compound; symmetry; system; method; remark; result; expt.
rhombohedral Ga₂CS; No. 160; +2% uniaxial strain along [0001]; AM05; -; volume 16.4 A^3/atom; -
rhombohedral CdZnAsI; No. 160; -2% biaxial strain in the (0001) plane; PET-OMAD-S (machine-learned potential); -; volume 29.6 A^3/atom; -
monoclinic GeSi₂O₆; No. 5; +1.5% uniaxial strain along [010], other dimensions held; GGA-PBE; -; "average nearest-neighbor distance ⟨dNN⟩ 1.645 Å; smallest first-neighbour distance of oxygen 1.628 Å; maximum distance from O to its first-shell neighbors 1.754 Å"; -
beta-Ta₂N; -; +2.4% uniaxial strain along [0001]; PET-OMat-S (machine-learned potential); -; "strain energy Es 6.542 meV per atom; uniaxial stress (+ tensile, − compressive) 6.595 GPa"; -
rhombohedral Zr₃Ti₄N₇; No. 160; +3% uniaxial strain along [0001]; GGA-PBE; -; "density of electronic states g(E) within roughly 0.4 eV on either side of the Fermi level 0.402 states/eV per atom; strain energy Es 10.12 meV per atom; uniaxial stress (+ tensile, − compressive) 10.23 GPa"; -
cubic MgO; No. 225; -; GGA-PBEsol; -; static k value 10.4; static permittivity 9.83
trigonal Cd₂PCl; No. 156; -; PET-OMat-S (machine-learned potential); -; "elastic tensor component C44 5.61 GPa; Poisson's ratio (Voigt–Reuss–Hill average) 0.320; longitudinal sound velocity vl (polycrystalline) 3.046 km s⁻¹; S-wave velocity of the polycrystalline material 1.566 km s⁻¹; θD from elastic constants 169.1 K"; -
orthorhombic Ag₂NiGeO₄; No. 25; -1% biaxial strain in the (001) plane; vdW-DF2; -; "density of electronic states g(E) within roughly 0.2 eV on either side of the Fermi level 0.242 states/eV per atom; near-EF spin polarization 53.61 %; largest local magnetic moment (spin contribution) 0.784 Bohr magnetons"; -
tetragonal Al₂PAs; No. 115; -; SevenNet-l3i5+D3(BJ) (machine-learned potential); -; bulk modulus B 88 GPa; -
trigonal MgCd₂S₂Se; No. 156; on the lattice of MgZn2S2Se; GGA-PBE; -; theoretical minimum direct band gap 1.374 eV; -
orthorhombic NaCs₃H₄; No. 47; -; DFT-LDA; doubtful; harmonic mean of the directional hole effective masses 0.480 m0; -
orthorhombic HfWV₂O₈; No. 65; spins ferromagnetic; DFT-LDA; -; magnetic moment per atom 0.32 μB/atom; -